Calculated properties

RuCuZn4 [P6/mmm]; SevenNet-0 (machine-learned potential); bulk modulus B_0: 115 GPa
Mo3Cr3Si2 [#155], -1.5% axial strain in the [0001] direction; PBEsol; mean transverse normal strain: 0.435 %